| crystal | case | theory | remark | electronic energy of the third transition state relative to the separated reactants (2 H transfers) [kJ/mol] |
|---|---|---|---|---|
| the aqueous cleavage of the In-O bond of InF2(H2O)-OIn(OH)2(H2O) (a cluster model of In2O3) by HF2⁻ | 3 further explicit waters, etchant at 1 mol/L, a path on which the metal first binds the new group | ωB97M-V/SMD//B3LYP-D4 | this method missed its lab check; includes the metal's uptake of water; the metal may hold too few waters; forms with a further bridge, which can be much lower, were left out | -128.1 |